crystal & symmetry & system & method & remark & result \\
\hline
alpha-Al2O3 & R-3c & Ir on Al's site, charge +1, spin 1/2, about C3 symmetry & PBEsol on HSE06 geometries & - & sum of Al atomic spin populations 0.02 electrons; sum of Ir atomic spin populations 0.62 electrons; sum of O atomic spin populations 0.36 electrons \\
wurtzite aluminum nitride & P6$_3$mc, #186 & $\mathrm{Zr_{Al}}$–$\mathrm{O_{N}}$ pair, charge 0, spin 1, about Cs symmetry & r²SCAN on HSE06 geometries & the ground state is unsure & sum of Al atomic spin populations 0.45 electrons; sum of N atomic spin populations 0.40 electrons; sum of O atomic spin populations 0.12 electrons; sum of Zr atomic spin populations 1.03 electrons \\